Computed values

Calculations on Mg2AgAu2 in P4/mbm, No. 127 with r2SCAN yield a 450 nm reflectance of 81 %, a 550 nm reflectance of 84 %, a 633 nm reflectance of 84 % and a 650 nm reflectance of 84 %.
With r2SCAN+rVV10, we obtain for Y2IrTe in R3m, No. 160 a 450 nm reflectance of 40 %, a 550 nm reflectance of 37 %, a 633 nm reflectance of 38 % and a 650 nm reflectance of 39 %.
Calculations on Yb3Rh3Ga8 in Immm, No. 71 with r2SCAN yield a 450 nm reflectance of 48 %, a 550 nm reflectance of 50 %, a 633 nm reflectance of 55 % and a 650 nm reflectance of 55 %.
Calculations on La2Pd4GaAl3 in P-4m2, No. 115 with r2SCAN yield a 450 nm reflectance of 49 %, a 550 nm reflectance of 60 %, a 633 nm reflectance of 66 % and a 650 nm reflectance of 67 %.
Calculations on Ir2ZrAl in I4/mmm, No. 139 with r2SCAN yield a 450 nm reflectance of 50 %, a 550 nm reflectance of 47 %, a 633 nm reflectance of 52 % and a 650 nm reflectance of 54 %.
With r2SCAN, we obtain for VWCoIr in Pmmm, No. 47 a 450 nm reflectance of 62 %, a 550 nm reflectance of 63 %, a 633 nm reflectance of 63 % and a 650 nm reflectance of 63 %.
Calculations on NbV3Ga2 in C2/m with r2SCAN yield a 450 nm reflectance of 54 %, a 550 nm reflectance of 54 %, a 633 nm reflectance of 54 % and a 650 nm reflectance of 55 %.
Calculations on CaAuGe in Imm2, No. 44 with r2SCAN yield a 450 nm reflectance of 51 %, a 550 nm reflectance of 50 %, a 633 nm reflectance of 45 % and a 650 nm reflectance of 45 %.
Calculations on Mg2Ag in P-62m, No. 189 with r2SCAN yield a 450 nm reflectance of 84 %, a 550 nm reflectance of 82 %, a 633 nm reflectance of 76 % and a 650 nm reflectance of 74 %.
With r2SCAN, we obtain for Y4RuAu3 in P4/mmm a 450 nm reflectance of 32 %, a 550 nm reflectance of 52 %, a 633 nm reflectance of 49 % and a 650 nm reflectance of 50 %.
With r2SCAN, we obtain for Pd3Au2Sn2 in R-3m, No. 166 a 450 nm reflectance of 52 %, a 550 nm reflectance of 56 %, a 633 nm reflectance of 54 % and a 650 nm reflectance of 55 %.
With r2SCAN, we obtain for Y2Rh5InB2 in P4/mbm, No. 127 a 450 nm reflectance of 45 %, a 550 nm reflectance of 49 %, a 633 nm reflectance of 50 % and a 650 nm reflectance of 50 %.